- aqueous oxidation of the Ge-Ge bond of Ge(OGeH3)3-GeH3 (a cluster model of germanium under its native oxide) by HO2⁻, stepwise oxidation mechanism, 3 additional explicit waters, etchant concentration 1 mol/L: ωB97M-V/SMD//B3LYP-D4 (remark: this method missed its lab check; probably too high, as this functional overestimates saddles with a long O-O bond; ωB97M-V's barriers for Ge and SiGe are far above those from measured etch rates) ΔG‡ at 25 °C (maximum rise in G from the reactants or any prior minimum) 76.4 kJ/mol, lg(k/s⁻¹) per bond from Eyring theory at 25 °C and c(etchant) = 1 mol/L -0.6, log10 of the bimolecular Eyring rate constant per bond (L mol⁻¹ s⁻¹, 25 °C, dilute limit) -0.6
- cleavage of the Sn–O bond by H2O2 (O–O bond retained) in water for the SnF3-OSn(OH)3 cluster model of SnO2, 3 additional explicit H₂O, etchant at 1 mol L⁻¹, path starting with binding of the new group at the metal center: ωB97M-V/C-PCM//B3LYP-D4 (remark: this method missed its lab check; the metal has fewer neighbors than in many solids, so may react far more easily than its film; the metal may hold too few waters; ωB97M-V's barriers on metals are below measured ones; forms with a further bridge, which can be much lower, were left out) effective activation Gibbs energy at 25 °C (maximum rise above the lowest preceding minimum, reactants and off-path minima included) 64.2 kJ/mol, lg(k/s⁻¹) per bond from Eyring theory at 25 °C and c(etchant) = 1 mol/L 1.6
- reaction of H3O⁺(aq) with the low-k SiOCH model cluster Si(CH3)(OH)2-CH3 that hydrolyzes the Si–C bond, extra explicit waters: 3, etchant: 1 M, mechanism: direct (no adduct), path: alternative to the lowest found: LC-ωPBE-D3(BJ)/SMD//B3LYP-D4 (remark: this method missed its lab check; probably too high, as the hydronium must stay beside the bond) ΔG‡ at 25 °C (maximum rise in G from the reactants or any prior minimum) 175.5 kJ/mol
- aqueous Si-Br scission on post-halogen-etch Si (Si(SiH3)3-Br cluster) with F⁻ as the attacking species, no additional explicit H2O molecules, 1 mol/L etchant, direct route without an adduct: DLPNO-CCSD(T)/CBS//B3LYP-D4 plus ωB97M-V/SMD solvation (remark: this method missed its lab check; rough, as its top isn't a saddle; with so few waters the barrier may be far off) ΔG‡ at 25 °C (maximum rise in G from the reactants or any prior minimum) 21.6 kJ/mol, lg(k/s⁻¹) per bond from Eyring theory at 25 °C and c(etchant) = 1 mol/L 9.0
- aqueous SiF3-NHCH3 + H3PO4 reaction (Si–N cleavage, SiCN cluster model), microsolvated by 3 extra waters, 1 mol/L etchant, associative route, not the most favorable path found: r2SCAN-D4/SMD//B3LYP-D4 (remark: this method missed its lab check; rough, as a constrained structure stands in for a saddle; ωB97M-V's Si-N barriers are far below those from measured etch rates) ΔG‡ at 25 °C (maximum rise in G from the reactants or any prior minimum) 70.1 kJ/mol
- the aqueous cleavage of the Si-N bond of SiF3-NHSiH3 (a cluster model of silicon nitride) by H3PO4, 1 further explicit water, etchant at 1 mol/L, an alternative to the lowest path found, associative path: DLPNO-CCSD(T)/CBS//B3LYP-D4 plus ωB97M-V/SMD solvation (remark: this method missed its lab check; ωB97M-V's Si-N barriers are far below those from measured etch rates) ΔG‡ at 25 °C (maximum rise in G from the reactants or any prior minimum) 43.8 kJ/mol
- aqueous cleavage of the Si-O bond of Si(OH)3-OB(OH)3⁻ (a cluster model of borosilicate glass) by H3PO4 with H3O⁺, associative mechanism, 3 additional explicit waters, preformed etchant complex at 1 mol/L: ωB97M-V/C-PCM//B3LYP-D4 (remark: this method missed its lab check) ΔG‡ at 25 °C (maximum rise in G from the reactants or any prior minimum) 56.9 kJ/mol, log10 of the per-bond transition state theory rate in s⁻¹ at 25 °C with 1 M preformed etchant complex 2.8
- aqueous cleavage of the Ge-O bond of Ge(GeH3)3-OH (a cluster model of germanium) by OH⁻, associative pathway, 3 additional explicit waters, etchant concentration 1 mol/L: r2SCAN-D4/SMD//B3LYP-D4 (remark: this method missed its lab check; rough, as its top isn't a saddle) ΔG‡ at 25 °C (maximum rise in G from the reactants or any prior minimum) 36.2 kJ/mol, lg(k/s⁻¹) per bond from Eyring theory at 25 °C and c(etchant) = 1 mol/L 6.5